Calculated properties

According to PBE0-D3(BJ)//ωB97X-D3(BJ), the metathesis reaction Nb(CH3)3F2 + Al(CH3)3 → Nb(CH3)4F + Al(CH3)2F in the gas phase (remark: not checked against measurements) has a reaction enthalpy at 298 K of 32.8 kJ/mol.

According to PBE0-D3(BJ)//ωB97X-D3(BJ), the gas-phase insertion pathway from MoO2Br2 + SiHCl to MoO2(SiHBrCl)Br (remark: the same calculation in ωB97M-V missed its lab check on transition metals' reaction enthalpies; a species has a lower, rearranged form) has a reaction enthalpy at 298 K of -174.1 kJ/mol.

At the ωB97M-V//ωB97X-D3(BJ) level, the gas-phase abstraction B(CH3)3 + F → B(CH2)(CH3)2 + HF shows a reaction enthalpy at 298 K of -159.9 kJ/mol, a Gibbs energy of reaction at 100 °C and 1 bar of -168.9 kJ/mol, a Gibbs energy of reaction at 200 °C and 1 bar of -172.0 kJ/mol, a Gibbs energy of reaction at 300 °C and 1 bar of -175.1 kJ/mol and a Gibbs energy of reaction at 400 °C and 1 bar of -178.4 kJ/mol.

At the ωB97M-V//ωB97X-D3(BJ) level, the gas-phase insertion pathway from SiCl4 + GeH2 to GeH2ClSiCl3 shows a reaction enthalpy at 298 K of -141.7 kJ/mol, a Gibbs energy of reaction at 100 °C and 1 bar of -90.5 kJ/mol, a Gibbs energy of reaction at 200 °C and 1 bar of -75.9 kJ/mol, a Gibbs energy of reaction at 300 °C and 1 bar of -61.2 kJ/mol and a Gibbs energy of reaction at 400 °C and 1 bar of -46.6 kJ/mol.

According to PW6B95-D3(BJ)//ωB97X-D3(BJ), the gas-phase ligand exchange V(N(CH3)2)4 + Si2H6 → VH(N(CH3)2)3 + CH3N(CH3)SiH2SiH3 (remark: not checked against measurements) has a reaction enthalpy at 298 K of 59.3 kJ/mol.

According to PBE0-D3(BJ)//ωB97X-D3(BJ), the gas-phase protolysis MoO2(acac)2 + H2O2 → MoO2(acac)(OOH) + Hacac (Hacac: acetylacetone (enol), acac: acetylacetonate) (remark: the same calculation in ωB97M-V missed its lab check on transition metals' reaction enthalpies) has a reaction enthalpy at 298 K of 21.7 kJ/mol.

At the PBE0-D3(BJ)//ωB97X-D3(BJ) level, the gas-phase protolysis SiCl(CH3)3 + CH3C(O)OH → SiCl(CH3)2(OC(CH3)(O)) + CH4 shows a reaction enthalpy at 298 K of -91.6 kJ/mol.

At the ωB97M-V//ωB97X-D3(BJ) level, the metathesis reaction GeH2Cl2 + AlH3 → GeH3Cl + AlH2Cl in the gas phase (remark: not checked against measurements) shows a reaction enthalpy at 298 K of -93.8 kJ/mol, a Gibbs energy of reaction at 100 °C and 1 bar of -97.2 kJ/mol, a Gibbs energy of reaction at 200 °C and 1 bar of -98.1 kJ/mol, a Gibbs energy of reaction at 300 °C and 1 bar of -98.9 kJ/mol and a Gibbs energy of reaction at 400 °C and 1 bar of -99.8 kJ/mol.

According to PW6B95-D3(BJ)//ωB97X-D3(BJ), the formation of RuH(CH3)Cl2(CO)2 from RuCl2(CO)2 and CH4 by gas-phase oxidative addition (remark: the same calculation in ωB97M-V missed its lab check on transition metals' reaction enthalpies; a species has a lower, rearranged form) has a reaction enthalpy at 298 K of 90.2 kJ/mol.

At the r²SCAN-D4//ωB97X-D3(BJ) level, the gas-phase reaction Co(tmeda)Cl2 + SiH(CH3)3 → CoH(tmeda)Cl + SiCl(CH3)3 (tmeda: tetramethylethylenediamine) (remark: not checked against measurements) shows a reaction enthalpy at 298 K of 63.6 kJ/mol.

According to ωB97M-V//ωB97X-D3(BJ), the gas-phase protolysis SiF(CH3)3 + HF → SiF2(CH3)2 + CH4 has a reaction enthalpy at 298 K of -157.1 kJ/mol, a Gibbs energy of reaction at 100 °C and 1 bar of -156.6 kJ/mol, a Gibbs energy of reaction at 200 °C and 1 bar of -156.1 kJ/mol, a Gibbs energy of reaction at 300 °C and 1 bar of -155.4 kJ/mol and a Gibbs energy of reaction at 400 °C and 1 bar of -154.5 kJ/mol.

According to PBE0-D3(BJ)//ωB97X-D3(BJ), the gas-phase oxygen transfer Ru(CH3)Cp(CO) + N2O → RuO(CH3)Cp(CO) + N2 (remark: the same calculation in ωB97M-V missed its lab check on transition metals' reaction enthalpies) has a reaction enthalpy at 298 K of -126.5 kJ/mol.